Calculated properties

Q: What does r²SCAN give for AcGaN2 (space group P21/c)?
A: The density is 8.29 g/cm³, the energy above competing phases is 46 meV/atom and the cohesive energy is 4.96 eV/atom.

Task: estimate the r²SCAN result for Sc2B3O (space group R-3m).
Answer: density 3.61 g/cm³, energy above competing phases 144 meV/atom, cohesive energy 6.45 eV/atom and states at Fermi level 0.16 per eV per atom

Q: What does r²SCAN+rVV10 give for ErCl$_3$ (erbium chloride) (space group C2/m, #12)?
A: The density is 3.57 g/cm³ and the energy above competing phases is 30 meV/atom.
In the lab, ErCl3 (monoclinic, C2/m) shows a density of 3.77 g/cm³ (298 K, X-ray density).

Q: What does r²SCAN give for MgTi$_2$TaN$_4$ (magnesium titanium tantalum nitride) (space group P4/mmm, #123)?
A: The density is 7.55 g/cm³, the energy above competing phases is 64 meV/atom, the cohesive energy is 6.37 eV/atom and the states at Fermi level is 0.31 per eV per atom.

Task: estimate the r²SCAN+U result for CuHgO$_2$ (copper mercury oxide) (space group P2$_1$/c, #14).
Answer: density 9.47 g/cm³ and energy above competing phases 42 meV/atom

Q: What does rev-vdW-DF2 give for HgSbP (space group P3m1, #156)?
A: The density is 7.84 g/cm³, the energy above competing phases is 110 meV/atom and the states at Fermi level is 0.27 per eV per atom.

Q: What does r²SCAN give for KUS2 (space group R-3m)?
A: The density is 5.21 g/cm³, the energy above competing phases is -46 meV/atom and the cohesive energy is 4.87 eV/atom.

Q: What does optB86b-vdW give for PtSiS (space group P2$_1$3, #198)?
A: The density is 8.62 g/cm³ and the energy above competing phases is 30 meV/atom.

Q: What does r²SCAN+rVV10 give for ZnIn22SnO32 (space group R3m)?
A: The density is 6.84 g/cm³, the energy above competing phases is 115 meV/atom, the cohesive energy is 4.47 eV/atom and the states at Fermi level is 0.12 per eV per atom.

Q: What does r²SCAN+rVV10 give for SnGeSb$_2$Te$_2$ (space group P3m1, #156)?
A: The density is 6.31 g/cm³, the energy above competing phases is 37 meV/atom and the cohesive energy is 3.12 eV/atom.

Task: estimate the r²SCAN result for SrCa2Zn4ON4 (space group R3m).
Answer: density 5.33 g/cm³, energy above competing phases 12 meV/atom and cohesive energy 3.76 eV/atom

Task: estimate the r²SCAN result for Ca₂IrNbO₆ (space group P2₁/c).
Answer: density 6.49 g/cm³, energy above competing phases 34 meV/atom and cohesive energy 6.09 eV/atom